Simulation summary

[PBEsol on HSE06 geometries] MgO (space group Fm-3m), Pb on Mg's site, charge +1, spin 1/2, about Oh symmetry, nucleus: Mg with 6 O at 2.06 to 2.16 Å, 3.06 Å from the atom with the most spin, mean of 12 alike: ²⁵Mg quadrupolar coupling constant C_Q = 2.21 MHz, integrated spin magnetization in the atom's Voronoi volume = -0.001 electrons
[r2SCAN on HSE06 geometries] m-ZrO2, nearest-neighbor Si_Zr–Mg_Zr pair, charge -1, spin 1/2, about C1 symmetry, nucleus: Mg with 7 O at 2.04 to 2.42 Å, part of the defect, 4.79 Å from the atom with the most spin (remark: this charge is never the stable one): ²⁵Mg quadrupolar coupling constant C_Q = 4.73 MHz, integrated spin magnetization in the atom's Voronoi volume = 0.001 electrons
[PBEsol on HSE06 geometries] theta-Al2O3 (space group C2/m), Ga on Al's site next to Mg on Al's site, charge +1, spin 1, on the Al site with 4 O at a mean 1.77 Å and the Al site with 6 O at a mean 1.93 Å, about C1 symmetry, nucleus: Mg with 6 O at 1.94 to 2.12 Å, part of the defect, 2.12 Å from the atom with the most spin: ²⁵Mg quadrupolar coupling constant C_Q = -6.96 MHz, integrated spin magnetization in the atom's Voronoi volume = -0.005 electrons
[HSE06] 4H-SiC (space group P63mc), Mg on Si's site next to P on C's site, 4H polytype, charge 0, spin 1/2, on the quasi-cubic site of C and the quasi-cubic site of Si, about Cs symmetry, nucleus: Mg with 4 C at 2.03 to 2.53 Å and 1 P at 2.34 Å, part of the defect, 2.13 Å from the atom with the most spin: ²⁵Mg quadrupolar coupling constant C_Q = -16.9 MHz, quadrupolar asymmetry parameter η_Q = 0.53, integrated spin magnetization in the atom's Voronoi volume = 0.051 electrons, local s-channel spin population (PAW-sphere projection) = -0.001 electrons, p-orbital spin population in the atom's PAW sphere = 0.016 electrons, d-projected spin magnetization within the atom's PAW sphere = 0.007 electrons